Calculated properties

Task: estimate the HSE06@PBE result for a two-dimensional crystal of ZrSeS₂ (remark: doubtful).
Answer: electron affinity 4.29 eV

Task: estimate the SevenNet-l3i5 (machine-learned potential) result for the (100) surface plane of PdNiSi₂ (No. 31) (film 5.1 angstroms in thickness).
Answer: γ_surf 1.42 J/m^2

Q: What does GGA-PBE give for the (112̄0) surface plane of MgCdZn₂S₄ (No. 156) (film 6.0 angstroms in thickness)?
A: The ionisation energy is 6.12 eV.

Task: estimate the GGA-PBE result for KCo₂In₉ (No. 191).
Answer: density of states within about 0.4 eV of the Fermi energy 0.379 states/eV per atom

Task: estimate the GGA-PBE result for the (112̄0) surface plane of In₂Ga₂AlSb₅ (No. 160) (film 6.8 angstroms in thickness).
Answer: electron affinity 4.45 eV

Q: What does GGA-PBEsol give for the (100) surface of theta-Al2O3 (C2/m) (17.4 Å film) (remark: doubtful: it includes the strain energy of another functional's geometry)?
A: The γ_surf is 0.78 J/m^2.
In experiments on Al2O3 (phase not stated), the mean surface energy is 0.905 J/m² (face).

Task: estimate the GGA-PBEsol result for Ta2MoCN2 (Pm).
Answer: V/N 10.5 A^3/atom

Q: What does GGA-PBE give for the neutral Hf vacancy (V(Hf)) (site 2 of 2) in Hf₃TaNb₂C₆ (No. 164) (supercell size: 36 atoms)?
A: The density of states within about 0.4 eV of the Fermi energy is 0.258 states/eV per atom.